the reaction Hhfac* → hfac* + H* on Rh(100), Hhfac: hexafluoroacetylacetone (enol), hfac: hexafluoroacetylacetonate by harmonic transition-state theory on rev-vdW-DF2 (remark: this method missed its lab check on barriers) → log₁₀ of the forward rate constant k$_{f}$ (s⁻¹) at 200 °C 5.6, log₁₀ of the forward rate constant k$_{f}$ (s⁻¹) at 300 °C 7.0, log₁₀ of the forward rate constant k$_{f}$ (s⁻¹) at 400 °C 8.0, 300 °C reverse rate constant per site at unit coverages, log10(k/s⁻¹) 5.3, reactive sticking coefficient at 300 °C (log10) 0.0
loss of the acetylacetonate ligand from Ir(acac)(CO)$_{2}$* to give Ir(CO)$_{2}$* + acac* on Ir(211) bearing 5.5 preadsorbed H per nm², 1.82 nm² cell, acac: acetylacetonate by harmonic transition-state theory on r2SCAN+rVV10//rev-vdW-DF2 (remark: the same calculation in rev-vdW-DF2 missed its lab check on clean surfaces' barriers; an adsorbed state may be short-lived; may be too fast, as any rise to the separated fragments isn't counted) → log₁₀ of the forward rate constant k$_{f}$ (s⁻¹) at 200 °C 10.2, log₁₀ of the forward rate constant k$_{f}$ (s⁻¹) at 300 °C 10.8, log₁₀ of the forward rate constant k$_{f}$ (s⁻¹) at 400 °C 11.2
the reaction CH3CH(CH3)OH* → CH3CH(CH2)OH* + H* on Ru(0001) precovered with 2.0 CH2CHCHCH2 per nm², 1.02 nm² cell by harmonic transition-state theory on rev-vdW-DF2 (remark: this method missed its lab check on clean surfaces' barriers; may be too fast, as any rise to the separated fragments isn't counted) → log₁₀ of the forward rate constant k$_{f}$ (s⁻¹) at 200 °C 5.2, log₁₀ of the forward rate constant k$_{f}$ (s⁻¹) at 300 °C 6.5, log₁₀ of the forward rate constant k$_{f}$ (s⁻¹) at 400 °C 7.4
the reaction CH3CCH* → CH3CC* + H* on Co/Si-terminated CoSi2(110) by harmonic transition-state theory on RPBE//rev-vdW-DF2 → log₁₀ of the forward rate constant k$_{f}$ (s⁻¹) at 200 °C -3.7, log₁₀ of the forward rate constant k$_{f}$ (s⁻¹) at 300 °C -0.7, log₁₀ of the forward rate constant k$_{f}$ (s⁻¹) at 400 °C 1.5, 300 °C reverse rate constant per site at unit coverages, log10(k/s⁻¹) 6.0, reactive sticking coefficient at 300 °C (log10) -4.3
reaction MoO2(acac)2* → MoO(acac)2* + O* on Mo(111), acac: acetylacetonate by harmonic transition-state theory on rev-vdW-DF2 (remark: this method missed its lab check on barriers; only an estimate, as no saddle converged) → log₁₀ of the forward rate constant k$_{f}$ (s⁻¹) at 200 °C 7.4, log₁₀ of the forward rate constant k$_{f}$ (s⁻¹) at 300 °C 8.4, log₁₀ of the forward rate constant k$_{f}$ (s⁻¹) at 400 °C 9.1, 300 °C reverse rate constant per site at unit coverages, log10(k/s⁻¹) 0.8, reactive sticking coefficient at 300 °C (log10) 0.0
the reaction AlH(CH3)2* → Al(CH3)2* + H* on Al-terminated RuAl(100) precovered with 14.9 Al per nm², 1.07 nm² cell by harmonic transition-state theory on rev-vdW-DF2 (remark: this method missed its lab check on clean surfaces' barriers; the barrier may be too high, as the path starts above the reactants' lowest state; the layer is metastable) → log₁₀ of the forward rate constant k$_{f}$ (s⁻¹) at 200 °C 9.2, log₁₀ of the forward rate constant k$_{f}$ (s⁻¹) at 300 °C 9.8, log₁₀ of the forward rate constant k$_{f}$ (s⁻¹) at 400 °C 10.2, 300 °C reverse rate constant per site at unit coverages, log10(k/s⁻¹) 10.5, reactive sticking coefficient at 300 °C (log10) 0.0